Calculated properties

Calculations on antipolar orthorhombic (Pbca) Hf0.5Zr0.5O2 with Mg on 6.25% of the cation sites and compensating vacancies on 3.12% of the O sites (clamped to the polar phase's (111) plane at 0% biaxial strain, in its own lowest orientation, one quasi-random Hf15Zr15Mg2O62 cell) with HSE06 on r2SCAN+rVV10 geometries (remark: not checked against measurements) yield a highest occupied level relative to that of the polar Pca2_1 film, aligned at the anions of -0.05 eV and a CBO with respect to the polar Pca21 film, aligned at the anions of -0.06 eV.
Calculations on Hf0.5Zr0.5O2 with the monoclinic P21/c structure, Be acceptors on 3.12% of the cation sublattice, O-site vacancies (1.56%) providing charge compensation (polar-phase (001) in-plane lattice, ε_∥ = -2%, this phase in its lowest-energy epitaxial orientation, single quasirandom Zr16Hf15BeO63 supercell) with HSE06 on r2SCAN+rVV10 geometries (remark: not checked against measurements) yield a highest occupied level relative to that of the polar Pca2_1 film, aligned at the anions of -0.02 eV and a CBO with respect to the polar Pca21 film, aligned at the anions of -0.21 eV.
Calculations on tetragonal (P42/nmc) Hf0.5Zr0.5O2 with Sr on 3.12% of the cation sites and compensating vacancies on 1.56% of the O sites (clamped to the polar phase's (111) plane at -3% biaxial strain, in its own lowest orientation, one quasi-random Zr16Hf15SrO63 cell) with HSE06 on r2SCAN+rVV10 geometries (remark: not checked against measurements; the tetragonal cell is distorted, and is tetragonal only on average) yield a highest occupied level relative to that of the polar Pca2_1 film, aligned at the anions of 0.00 eV and a CBO with respect to the polar Pca21 film, aligned at the anions of 0.18 eV.
With HSE06 on r2SCAN+rVV10 geometries, we obtain for antipolar orthorhombic (Pbca) HfO2 with Nd on 6.25% of the cation sites and compensating vacancies on 1.56% of the O sites (clamped to the polar phase's (001) plane at 0% biaxial strain, in its own lowest orientation, one quasi-random Hf30Nd2O63 cell) (remark: not checked against measurements; 4f levels left out) a highest occupied level relative to that of the polar Pca2_1 film, aligned at the anions of -0.09 eV and a CBO with respect to the polar Pca21 film, aligned at the anions of 0.70 eV.